First-principles data

Compound, System, Method, Net number of unpaired spins (0.7 Å apart), Net number of unpaired spins (0.8 Å apart), Net number of unpaired spins (0.9 Å apart), Net number of unpaired spins (1 Å apart), Net number of unpaired spins (1.1 Å apart), Net number of unpaired spins (1.2 Å apart)
"Ar–Pb pair (neutral atoms, isolated)", "lowest electronic state found, unrestricted calculation", scalar-relativistic r2SCAN, 2, 2, 2, 2, 2, 2